Simulation summary

* otherwise clean GaP(110), reaction CH3* + H* → CH4(g) (recombinative desorption) at two bonded surface atoms (Ga-CH3 and P-H), 1.25 nm² cell: r²SCAN+rVV10 zero-point correction to the activation barrier -0.08 eV, ZPE change from reactants to separated products 0.02 eV
* a-SiO2 surface, F surface density 4.1 nm⁻², etch step (*O)SiF3 + F(g) → *O• + SiF4(g) (F• breaking the last Si-O back bond, from the Si side; once the site has reacted with 1 HF), four-coordinate silicon site, initial bond distances 1.56, 1.56 and 1.57 Å to fluorine and 1.60 Å to oxygen, 1.45 nm² cell: r²SCAN+rVV10 (remark: one patch of a glass that a learned potential made; one site of one small amorphous model; the surface is metastable, as it has a lower form) zero-point vibrational energy correction to the barrier from the adsorbed state 0.00 eV, ZPE correction to the transition-state energy (vs. separated reactants) 0.01 eV, change in zero-point energy on adsorption, before reaction 0.02 eV, zero-point vibrational energy correction to the overall reaction energy, separated reactants to separated products 0.00 eV